crystal & space group & case & functional & remark & result & experimental value \\
\hline
NbWTi2O8 & Cm & neutral O vacancy (site 8 of 8), 36-atom cell, from the pure elements & r2SCAN & - & defect formation energy 4.8 eV & - \\
Ge-IV & - & - & r2SCAN & - & density 5.711 g/cm³; mean distance to the nearest neighbour 2.431 Å; lattice constant a 6.965 Å; mean distance from Ge to its 4 nearest neighbours 2.489 Å & density 5846 kg/m³ (δ, cubic, metastable, decompressed from high pressure), a = 6.932 Å (BC8, 298 K, metastable, recovered from high pressure, powder X-ray diffraction) \\
CuNiZn2S8 & P-1 & - & PET-OMat-S (machine-learned potential) & - & bulk modulus 74 GPa & - \\
molybdenum sulfide (MoS$_{2}$) & - & S-site Br in a sheet, 1/24 substitution & optB88-vdW & - & calculated widest gap near the Fermi level 1.336 eV; calculated gap between filled and empty levels 0.000 eV & - \\
nickel thallium aluminum nitride (Ni$_{6}$TlAlN$_{2}$) & P4/mmm & neutral Ni-site vacancy (14-fold site), cell size N$_{atoms}$ = 40 & PBEsol & - & mean outward shift of the defect site's first shell of neighbours -0.024 Å; largest shift of a host atom 0.049 Å & - \\
Ta-Mo compound TaMo & Cmmm & (100) surface plane, 9.6 Å thick film & PBEsol & - & work function 4.0 eV & - \\
laitakarite (Bi$_{4}$Se$_{3}$) & R$\bar{3}$m & neutral Se-site vacancy (3-fold site), biaxially strained by +0.8% in the (0001) plane, supercell of 28 atoms, bismuth-rich & optB88-vdW & doubtful: it includes the strain energy of another functional's geometry & defect formation energy 1.1 eV & - \\
FeW3 & Fm-3m & (110) surface, 8.7 Å film & MACE-MPA-0 (machine-learned potential) & - & surface energy 2.8 J/m2 & - \\
ZnMgSiO$_{4}$ & I2$_{1}$2$_{1}$2$_{1}$ & - & MACE-MPA-0+D3(BJ) (machine-learned potential) & - & elastic Debye temperature 472.3 K & - \\
cadmium indium aluminum sulfide (CdInAlS$_{4}$) & R3m & sheet, 2 ML & LDA & doubtful & electron affinity 4.7 eV & - \\
Si$_{4}$GeC$_{3}$ & P$\bar{4}$3m & - & PBEsol & doubtful: it includes the strain energy of another functional's geometry & energy of mixing from SiGe and SiC in the F-43m structure 391.1 meV/atom & - \\
dyscrasite (Ag$_{3}$Sb) & Pmm2 & - & PBE & - & density of states within about 0.4 eV of the Fermi level 0.295 states/eV per atom & - \\
magnesium vanadium oxide (MgV$_{2}$O$_{6}$) & C2/m & (110) surface plane, 12.7 Å thick film & PBE & doubtful: it includes the strain energy of another functional's geometry & surface energy 0.5 J/m2 & - \\
zirconium cobalt bismuth antimonide (Zr$_{4}$Co$_{4}$Bi$_{3}$Sb) & P$\bar{4}$3m & - & PBE & - & longitudinal speed of sound in a polycrystal 4.738 km/s; transverse speed of sound in a polycrystal 2.651 km/s; elastic Debye temperature 324.9 K & - \\
AlBAs$_{2}$ & C2/m & - & PBE & - & lattice constant a 12.61 Å; lattice constant b 3.641 Å; lattice constant c 6.555 Å; density 4.193 g/cm³; mean distance to the nearest neighbour 2.107 Å; β of the conventional cell 99.18 ° & - \\
NaLuS2 & R-3m & (11-20) surface, 5.8 Å film & PBE & - & calculated band gap 1.7 eV & - \\